monoclinic W2MoSi6 in C2/m
functional: DFT-PBE
incompressibility: 214 GPa